Calculated properties

Formula & Space group & Case & Functional & Remark & Result \\
\hline
trigonal PdNiBi2 & P-3m1, No. 164 & (11-20) slab, film thickness 8.4 Å & DFT-PBEsol & - & density of states within about 0.2 eV of the Fermi level 0.587 states/eV per atom \\
orthorhombic ZrNb3 & Cmmm, No. 65 & (100) slab, film thickness 11.5 Å & rev-vdW-DF2 & doubtful & density of states within about 0.2 eV of the Fermi level 1.174 states/eV per atom \\
orthorhombic WTe2 & - & sheet, 2L & DFT-PBEsol & - & density of states within about 0.2 eV of the Fermi level 0.184 states/eV per atom \\
orthorhombic Ti2ZnSi & Pmmm, No. 47 & (110) slab, film thickness 8.9 Å & DFT-PBEsol & - & density of states within about 0.2 eV of the Fermi level 1.017 states/eV per atom \\
MnP-type CrP & - & (001) slab, film thickness 11.8 Å & DFT (r2SCAN) & doubtful & density of states within about 0.2 eV of the Fermi level 0.957 states/eV per atom \\
orthorhombic Ta2AsP & Imm2, No. 44 & - & DFT-PBE & - & density of states within about 0.2 eV of the Fermi level 0.132 states/eV per atom \\
VNi2 & - & (001) film, about 8 Å thick & LDA (VWN)+SOC & - & density of states within about 0.2 eV of the Fermi level 1.401 states/eV per atom \\
orthorhombic TiPdSi2 & Pmn2_1, No. 31 & (100) slab, film thickness 7.8 Å & optB88-vdW & - & density of states within about 0.2 eV of the Fermi level 0.566 states/eV per atom \\
tetragonal NbS2 & P4_2/mnm, No. 136 & (100) slab, film thickness 9.0 Å & DFT-PBEsol & - & density of states within about 0.2 eV of the Fermi level 0.886 states/eV per atom \\
hexagonal MoAs & P6_3/mmc, No. 194 & (11-20) slab, film thickness 8.3 Å & DFT (LDA) & - & density of states within about 0.2 eV of the Fermi level 0.666 states/eV per atom \\
AgCuIn4 & I422 & (100) surface, 6.8 Å film & DFT-PBEsol & - & density of states within about 0.2 eV of the Fermi level 0.397 states/eV per atom \\
tetragonal PtSi4 & P4/nbm, No. 125 & - & BLYP & doubtful & density of states within about 0.2 eV of the Fermi level 0.283 states/eV per atom \\
Mo & - & (110) film, thickness of about 9 Å, with substitution of the outermost Mo by W & DFT-PBEsol & - & density of states within about 0.2 eV of the Fermi level 0.775 states/eV per atom \\
B27 TiSi & - & (001) slab, film thickness 5.0 Å & RPBE & - & density of states within about 0.2 eV of the Fermi level 1.207 states/eV per atom \\
hexagonal AlZr & P-6m2, No. 187 & (11-20) slab, film thickness 10.8 Å & vdW-DF & - & density of states within about 0.2 eV of the Fermi level 0.763 states/eV per atom \\
orthorhombic SnSi2CGe2 & Imm2, No. 44 & (100) slab, film thickness 5.8 Å & DFT-PBEsol & - & density of states within about 0.2 eV of the Fermi level 0.305 states/eV per atom \\
trigonal MnCo2 & P-3m1, No. 164 & (0001) slab, film thickness 11.8 Å & DFT (LDA) & doubtful & density of states within about 0.2 eV of the Fermi level 1.579 states/eV per atom \\
hexagonal MoRu & P-6m2, No. 187 & - & DFT-PBEsol & - & density of states within about 0.2 eV of the Fermi level 0.892 states/eV per atom; mean Fermi velocity 5.107 10⁵ m/s \\
orthorhombic PtPdGeSi & Pmc2_1, No. 26 & (010) slab, film thickness 12.2 Å & DFT-PBEsol & doubtful & density of states within about 0.2 eV of the Fermi level 0.387 states/eV per atom \\
Heusler LuCu2In & Fm-3m, No. 225 & - & PBE+D3(BJ) & - & density of states within about 0.2 eV of the Fermi level 0.344 states/eV per atom; mean Fermi velocity 7.113 10⁵ m/s \\
trigonal ReSSe & P-3m1, No. 164 & sheet, 2L & r2SCAN+rVV10 & - & density of states within about 0.2 eV of the Fermi level 0.628 states/eV per atom \\
rhombohedral HfZrCN & R3m, No. 160 & - & DFT-PBEsol & - & density of states within about 0.2 eV of the Fermi level 0.241 states/eV per atom; mean Fermi velocity 8.550 10⁵ m/s \\
alpha-ZrSi & Pnma, No. 62 & (100) slab, film thickness 13.9 Å & RPBE & - & density of states within about 0.2 eV of the Fermi level 0.522 states/eV per atom \\
cubic TiNbRu2 & Fm-3m, No. 225 & - & DFT-PBEsol & doubtful & density of states within about 0.2 eV of the Fermi level 0.838 states/eV per atom \\